Simulation summary

gaseous Zn(SiMe3), name: (trimethylsilyl)zinc
functional: binary-encounter-Bethe (BEB) theory on G0W0 levels//ωB97X-D3(BJ)
remark: not checked against measurements
electron-impact ionisation rate coefficient for Maxwellian electrons at kT = 2 eV: 1.4e-15 m³/s
electron-impact ionisation rate coefficient for Maxwellian electrons at kT = 3 eV: 7e-15 m³/s
electron-impact ionisation rate coefficient for Maxwellian electrons at kT = 5 eV: 3.3e-14 m³/s
electron-impact ionisation rate coefficient for Maxwellian electrons at kT = 10 eV: 1.4e-13 m³/s

gaseous P(SiH3)2, name: bis(silyl)phosphorus
functional: binary-encounter-Bethe (BEB) theory on G0W0 levels//ωB97X-D3(BJ)
remark: not checked against measurements
electron-impact ionisation rate coefficient for Maxwellian electrons at kT = 2 eV: 4.7e-16 m³/s
electron-impact ionisation rate coefficient for Maxwellian electrons at kT = 3 eV: 3.7e-15 m³/s
electron-impact ionisation rate coefficient for Maxwellian electrons at kT = 5 eV: 2.3e-14 m³/s
electron-impact ionisation rate coefficient for Maxwellian electrons at kT = 10 eV: 1.1e-13 m³/s

gaseous ZrCl2(OH)2, name: dichlorodihydroxozirconium
functional: binary-encounter-Bethe (BEB) theory on G0W0 levels//ωB97X-D3(BJ)
remark: not checked against measurements
electron-impact ionisation rate coefficient for Maxwellian electrons at kT = 2 eV: 2.6e-16 m³/s
electron-impact ionisation rate coefficient for Maxwellian electrons at kT = 3 eV: 2.6e-15 m³/s
electron-impact ionisation rate coefficient for Maxwellian electrons at kT = 5 eV: 1.9e-14 m³/s
electron-impact ionisation rate coefficient for Maxwellian electrons at kT = 10 eV: 1e-13 m³/s

gaseous CuCp(PF3), name: (cyclopentadienyl)(trifluorophosphine)copper
functional: binary-encounter-Bethe (BEB) theory on G0W0 levels//ωB97X-D3(BJ)
remark: not checked against measurements
electron-impact ionisation rate coefficient for Maxwellian electrons at kT = 2 eV: 7.4e-16 m³/s
electron-impact ionisation rate coefficient for Maxwellian electrons at kT = 3 eV: 4.6e-15 m³/s
electron-impact ionisation rate coefficient for Maxwellian electrons at kT = 5 eV: 2.6e-14 m³/s
electron-impact ionisation rate coefficient for Maxwellian electrons at kT = 10 eV: 1.3e-13 m³/s

gaseous Fe(CO)3(OH2), name: aquatricarbonyliron
functional: binary-encounter-Bethe (BEB) theory on G0W0 levels//ωB97X-D3(BJ)
remark: not checked against measurements
electron-impact ionisation rate coefficient for Maxwellian electrons at kT = 2 eV: 8.4e-16 m³/s
electron-impact ionisation rate coefficient for Maxwellian electrons at kT = 3 eV: 4.4e-15 m³/s
electron-impact ionisation rate coefficient for Maxwellian electrons at kT = 5 eV: 2.2e-14 m³/s
electron-impact ionisation rate coefficient for Maxwellian electrons at kT = 10 eV: 1.1e-13 m³/s

gaseous TiF3, name: titanium trifluoride
functional: binary-encounter-Bethe (BEB) theory on G0W0 levels//ωB97X-D3(BJ)
remark: not checked against measurements
electron-impact ionisation rate coefficient for Maxwellian electrons at kT = 2 eV: 5.1e-17 m³/s
electron-impact ionisation rate coefficient for Maxwellian electrons at kT = 3 eV: 5.3e-16 m³/s
electron-impact ionisation rate coefficient for Maxwellian electrons at kT = 5 eV: 4.7e-15 m³/s
electron-impact ionisation rate coefficient for Maxwellian electrons at kT = 10 eV: 3.2e-14 m³/s

gaseous ZnCl(NEtMe), name: chloro(ethylmethylamido)zinc
functional: binary-encounter-Bethe (BEB) theory on G0W0 levels//ωB97X-D3(BJ)
remark: not checked against measurements
electron-impact ionisation rate coefficient for Maxwellian electrons at kT = 2 eV: 4.9e-16 m³/s
electron-impact ionisation rate coefficient for Maxwellian electrons at kT = 3 eV: 3.6e-15 m³/s
electron-impact ionisation rate coefficient for Maxwellian electrons at kT = 5 eV: 2.3e-14 m³/s
electron-impact ionisation rate coefficient for Maxwellian electrons at kT = 10 eV: 1.2e-13 m³/s

gaseous BiOF, name: fluorooxobismuth
functional: binary-encounter-Bethe (BEB) theory on G0W0 levels//ωB97X-D3(BJ)
remark: not checked against measurements
electron-impact ionisation rate coefficient for Maxwellian electrons at kT = 2 eV: 1.6e-16 m³/s
electron-impact ionisation rate coefficient for Maxwellian electrons at kT = 3 eV: 1.4e-15 m³/s
electron-impact ionisation rate coefficient for Maxwellian electrons at kT = 5 eV: 9.3e-15 m³/s
electron-impact ionisation rate coefficient for Maxwellian electrons at kT = 10 eV: 4.8e-14 m³/s

gaseous WO2F, name: fluorodioxotungsten
functional: binary-encounter-Bethe (BEB) theory on G0W0 levels//ωB97X-D3(BJ)
remark: not checked against measurements
electron-impact ionisation rate coefficient for Maxwellian electrons at kT = 2 eV: 1e-16 m³/s
electron-impact ionisation rate coefficient for Maxwellian electrons at kT = 3 eV: 1e-15 m³/s
electron-impact ionisation rate coefficient for Maxwellian electrons at kT = 5 eV: 8.2e-15 m³/s
electron-impact ionisation rate coefficient for Maxwellian electrons at kT = 10 eV: 4.9e-14 m³/s

gaseous SnH2(NMe2)2, name: bis(dimethylamido)dihydridotin
functional: binary-encounter-Bethe (BEB) theory on G0W0 levels//ωB97X-D3(BJ)
remark: not checked against measurements
electron-impact ionisation rate coefficient for Maxwellian electrons at kT = 2 eV: 8.5e-16 m³/s
electron-impact ionisation rate coefficient for Maxwellian electrons at kT = 3 eV: 5.7e-15 m³/s
electron-impact ionisation rate coefficient for Maxwellian electrons at kT = 5 eV: 3.3e-14 m³/s
electron-impact ionisation rate coefficient for Maxwellian electrons at kT = 10 eV: 1.6e-13 m³/s

gaseous Si(vinyl)Cl, name: chloro(vinyl)silicon
functional: binary-encounter-Bethe (BEB) theory on G0W0 levels//ωB97X-D3(BJ)
remark: not checked against measurements
electron-impact ionisation rate coefficient for Maxwellian electrons at kT = 2 eV: 4.4e-16 m³/s
electron-impact ionisation rate coefficient for Maxwellian electrons at kT = 3 eV: 3.3e-15 m³/s
electron-impact ionisation rate coefficient for Maxwellian electrons at kT = 5 eV: 2e-14 m³/s
electron-impact ionisation rate coefficient for Maxwellian electrons at kT = 10 eV: 9.5e-14 m³/s

gaseous PMe2(OSiMe3), name: dimethyl(trimethylsiloxy)phosphine
functional: binary-encounter-Bethe (BEB) theory on G0W0 levels//ωB97X-D3(BJ)
remark: not checked against measurements
electron-impact ionisation rate coefficient for Maxwellian electrons at kT = 2 eV: 6.6e-16 m³/s
electron-impact ionisation rate coefficient for Maxwellian electrons at kT = 3 eV: 5.1e-15 m³/s
electron-impact ionisation rate coefficient for Maxwellian electrons at kT = 5 eV: 3.3e-14 m³/s
electron-impact ionisation rate coefficient for Maxwellian electrons at kT = 10 eV: 1.7e-13 m³/s

gaseous Al(vinyl)3, name: trivinylaluminium
functional: binary-encounter-Bethe (BEB) theory on G0W0 levels//ωB97X-D3(BJ)
remark: not checked against measurements
electron-impact ionisation rate coefficient for Maxwellian electrons at kT = 2 eV: 5.8e-16 m³/s
electron-impact ionisation rate coefficient for Maxwellian electrons at kT = 3 eV: 4.6e-15 m³/s
electron-impact ionisation rate coefficient for Maxwellian electrons at kT = 5 eV: 2.9e-14 m³/s
electron-impact ionisation rate coefficient for Maxwellian electrons at kT = 10 eV: 1.4e-13 m³/s

gaseous Sc(allyl)3, name: tris(allyl)scandium
functional: binary-encounter-Bethe (BEB) theory on G0W0 levels//ωB97X-D3(BJ)
remark: not checked against measurements
electron-impact ionisation rate coefficient for Maxwellian electrons at kT = 2 eV: 1.8e-15 m³/s
electron-impact ionisation rate coefficient for Maxwellian electrons at kT = 3 eV: 1e-14 m³/s
electron-impact ionisation rate coefficient for Maxwellian electrons at kT = 5 eV: 5.1e-14 m³/s
electron-impact ionisation rate coefficient for Maxwellian electrons at kT = 10 eV: 2.3e-13 m³/s

gaseous Sb(SH)2, name: bis(sulfanyl)antimony
functional: binary-encounter-Bethe (BEB) theory on G0W0 levels//ωB97X-D3(BJ)
remark: not checked against measurements
electron-impact ionisation rate coefficient for Maxwellian electrons at kT = 2 eV: 9.6e-16 m³/s
electron-impact ionisation rate coefficient for Maxwellian electrons at kT = 3 eV: 5.9e-15 m³/s
electron-impact ionisation rate coefficient for Maxwellian electrons at kT = 5 eV: 3e-14 m³/s
electron-impact ionisation rate coefficient for Maxwellian electrons at kT = 10 eV: 1.3e-13 m³/s

gaseous Hf(NMe2)2, name: bis(dimethylamido)hafnium
functional: binary-encounter-Bethe (BEB) theory on G0W0 levels//ωB97X-D3(BJ)
remark: not checked against measurements
electron-impact ionisation rate coefficient for Maxwellian electrons at kT = 2 eV: 3.5e-15 m³/s
electron-impact ionisation rate coefficient for Maxwellian electrons at kT = 3 eV: 1.5e-14 m³/s
electron-impact ionisation rate coefficient for Maxwellian electrons at kT = 5 eV: 5.7e-14 m³/s
electron-impact ionisation rate coefficient for Maxwellian electrons at kT = 10 eV: 2.1e-13 m³/s

gaseous SiHMe3, name: trimethylsilane
functional: binary-encounter-Bethe (BEB) theory on G0W0 levels//ωB97X-D3(BJ)
remark: not checked against measurements
electron-impact ionisation rate coefficient for Maxwellian electrons at kT = 2 eV: 2.3e-16 m³/s
electron-impact ionisation rate coefficient for Maxwellian electrons at kT = 3 eV: 2.3e-15 m³/s
electron-impact ionisation rate coefficient for Maxwellian electrons at kT = 5 eV: 1.7e-14 m³/s
electron-impact ionisation rate coefficient for Maxwellian electrons at kT = 10 eV: 9.4e-14 m³/s

gaseous SnCl4(py), name: tetrachloro(pyridine)tin
functional: binary-encounter-Bethe (BEB) theory on G0W0 levels//ωB97X-D3(BJ)
remark: not checked against measurements
electron-impact ionisation rate coefficient for Maxwellian electrons at kT = 2 eV: 6.2e-16 m³/s
electron-impact ionisation rate coefficient for Maxwellian electrons at kT = 3 eV: 5.8e-15 m³/s
electron-impact ionisation rate coefficient for Maxwellian electrons at kT = 5 eV: 4e-14 m³/s
electron-impact ionisation rate coefficient for Maxwellian electrons at kT = 10 eV: 2.1e-13 m³/s

gaseous [TaCl5]2, name: tantalum pentachloride dimer
functional: binary-encounter-Bethe (BEB) theory on G0W0 levels//ωB97X-D3(BJ)
remark: not checked against measurements
electron-impact ionisation rate coefficient for Maxwellian electrons at kT = 2 eV: 7.1e-16 m³/s
electron-impact ionisation rate coefficient for Maxwellian electrons at kT = 3 eV: 7.2e-15 m³/s
electron-impact ionisation rate coefficient for Maxwellian electrons at kT = 5 eV: 5.4e-14 m³/s
electron-impact ionisation rate coefficient for Maxwellian electrons at kT = 10 eV: 3e-13 m³/s

gaseous Mg(CF3)Cl, name: chloro(trifluoromethyl)magnesium
functional: binary-encounter-Bethe (BEB) theory on G0W0 levels//ωB97X-D3(BJ)
remark: not checked against measurements
electron-impact ionisation rate coefficient for Maxwellian electrons at kT = 2 eV: 1.4e-16 m³/s
electron-impact ionisation rate coefficient for Maxwellian electrons at kT = 3 eV: 1.4e-15 m³/s
electron-impact ionisation rate coefficient for Maxwellian electrons at kT = 5 eV: 1.1e-14 m³/s
electron-impact ionisation rate coefficient for Maxwellian electrons at kT = 10 eV: 6.5e-14 m³/s

gaseous SiF(NMe2)3, name: tris(dimethylamino)fluorosilane
functional: binary-encounter-Bethe (BEB) theory on G0W0 levels//ωB97X-D3(BJ)
remark: not checked against measurements
electron-impact ionisation rate coefficient for Maxwellian electrons at kT = 2 eV: 8.3e-16 m³/s
electron-impact ionisation rate coefficient for Maxwellian electrons at kT = 3 eV: 6e-15 m³/s
electron-impact ionisation rate coefficient for Maxwellian electrons at kT = 5 eV: 3.7e-14 m³/s
electron-impact ionisation rate coefficient for Maxwellian electrons at kT = 10 eV: 2e-13 m³/s

gaseous Sn(OH)(iPr-amd), name: (N,N'-diisopropylacetamidinato)(hydroxo)tin
functional: binary-encounter-Bethe (BEB) theory on G0W0 levels//ωB97X-D3(BJ)
remark: not checked against measurements
electron-impact ionisation rate coefficient for Maxwellian electrons at kT = 2 eV: 1.1e-15 m³/s
electron-impact ionisation rate coefficient for Maxwellian electrons at kT = 3 eV: 7.8e-15 m³/s
electron-impact ionisation rate coefficient for Maxwellian electrons at kT = 5 eV: 4.7e-14 m³/s
electron-impact ionisation rate coefficient for Maxwellian electrons at kT = 10 eV: 2.3e-13 m³/s

gaseous BMe3(NCMe), name: (acetonitrile)trimethylboron
functional: binary-encounter-Bethe (BEB) theory on G0W0 levels//ωB97X-D3(BJ)
remark: not checked against measurements
electron-impact ionisation rate coefficient for Maxwellian electrons at kT = 2 eV: 4.7e-16 m³/s
electron-impact ionisation rate coefficient for Maxwellian electrons at kT = 3 eV: 3.9e-15 m³/s
electron-impact ionisation rate coefficient for Maxwellian electrons at kT = 5 eV: 2.6e-14 m³/s
electron-impact ionisation rate coefficient for Maxwellian electrons at kT = 10 eV: 1.4e-13 m³/s

gaseous InMeCl2, name: dichloro(methyl)indium
functional: binary-encounter-Bethe (BEB) theory on G0W0 levels//ωB97X-D3(BJ)
remark: not checked against measurements
electron-impact ionisation rate coefficient for Maxwellian electrons at kT = 2 eV: 2.9e-16 m³/s
electron-impact ionisation rate coefficient for Maxwellian electrons at kT = 3 eV: 2.7e-15 m³/s
electron-impact ionisation rate coefficient for Maxwellian electrons at kT = 5 eV: 1.9e-14 m³/s
electron-impact ionisation rate coefficient for Maxwellian electrons at kT = 10 eV: 1e-13 m³/s